formula & space group & method & formation enthalpy [eV/atom] & observed \\
\hline
AgHgMnCl5 & Cc & r2SCAN+rVV10 & -1.07 & - \\
potassium hexachlororhenate (K$_2$ReCl$_6$) & P4/mmm & r2SCAN+rVV10 & -1.43 & K2ReCl6 (Fm-3m): formation enthalpy = -1310.4 kJ/mol, or -1.509 eV/atom (298 K) \\
RbVF$_3$ & P6$_3$/mmc & r2SCAN+rVV10 & -3.05 & - \\
Li$_{12}$LaMg$_{16}$ & I$\bar{4}$3m & r²SCAN & 0.00 & - \\
CeNH & P4/nmm & r²SCAN & -1.17 & - \\
HfIrPt$_2$ & P4/mmm & r²SCAN & -1.03 & - \\
lithium iron arsenide (LiFeAs) & P$\bar{6}$2m & r²SCAN & -0.40 & - \\
CsCl-type HoRh & - & GGA-PBE & -0.88 & formation enthalpy = -174 kJ/mol (298 K, high temperature calorimetry) \\
La$_4$N$_2$S$_3$ & Pnnm & r2SCAN+rVV10 & -2.24 & - \\
Ba2NiPoO6 & C2/m & r2SCAN+U & -1.97 & - \\
Ni$_2$Ru$_3$Be$_4$P & R$\bar{3}$m & r²SCAN & -0.37 & - \\
TiVH$_4$ & I4$_1$/amd & r²SCAN & -0.40 & - \\
barium platinate & P6$_{3}$/mmc & vdW-DF3-opt2 & -1.69 & - \\
SrHg(CO$_3$)$_2$ & R$\bar{3}$ & r²SCAN & -1.72 & - \\
Rb$_2$AgPS$_4$ & P$\bar{1}$ & r2SCAN+rVV10 & -0.90 & - \\
TlGa2F7 & C2/m & r2SCAN+rVV10 & -2.75 & - \\